Simulation summary

At the r2SCAN+U level, Li4Mn3FeO8 [R-3m, No. 166] shows an effective density of states in the valence band at 300 K of 3.1e+19 cm⁻³, an energy separation to the next valence band of the same spin of 0.08 eV and a splitting between the highest spin-up and highest spin-down valence states of 1.74 eV. According to DFT (r2SCAN), Sr5In2Al3Sn [P-6m2] has an indium electric field gradient (Vzz) of -4.36 ×10²¹ V/m², an In quadrupolar asymmetry parameter ηQ of 0.00, a size of the In NMR quadrupolar coupling CQ of 81.4 MHz, a frequency of the uppermost In NQR line of 13.6 MHz, an aluminum electric field gradient (Vzz) of 0.65 ×10²¹ V/m² and an Al quadrupolar asymmetry parameter ηQ of 0.27. According to r2SCAN+U, ScAlV2O6 [P1, No. 1] has an electron DOS effective mass of 8.1 m_e, a conduction band effective density of states Nc at 300 K of 5.7e+20 cm⁻³, a gap to the next-higher conduction band in the same spin channel of 0.19 eV, an energy of the opposite-spin conduction band minimum above the CBM of 0.95 eV, a hole effective mass mh* of 6.1 m_e and a mdh* of 7.9 m_e. According to hybrid DFT (HSE06), Na4ReO5 [P-1, No. 2] has a calculated direct gap Eg^dir of 1.71 eV. According to DFT (r2SCAN), CsRb2IrF6 [Pmmn, No. 59] has a volume per atom of 21.6 A^3/atom. According to DFT (r2SCAN), chenite (Pb4Cu(SO4)2(OH)6) has an elastic modulus c45 of 0.8 GPa, an elastic modulus c46 of -3.1 GPa and an elastic modulus c56 of -5.3 GPa. At the DFT (r2SCAN) level, ScMgRh4In2 [P4/mmm, No. 123] shows a free-carrier plasma frequency of 3.82 eV, a root-mean-square Fermi velocity of 6.13 ×10⁵ m/s, an electrical resistivity times electron MFP of 23.8 ×10⁻¹⁶ Ω m², a minimum plasma frequency of 3.80 eV, a Drude plasma energy (maximum over directions) of 3.88 eV and a ρ0λ along the best axis of 23.4 ×10⁻¹⁶ Ω m². According to r2SCAN+rVV10, LiBaAlBi2 [I-4m2, No. 119] has a lithium electric field gradient (Vzz) of -0.025 ×10²¹ V/m², a Li quadrupolar asymmetry parameter ηQ of 0.00, a size of the Li NMR quadrupolar coupling CQ of 0.024 MHz, a frequency of the uppermost Li NQR line of 0.012 MHz, a barium electric field gradient (Vzz) of 0.47 ×10²¹ V/m² and a Ba quadrupolar asymmetry parameter ηQ of 0.00.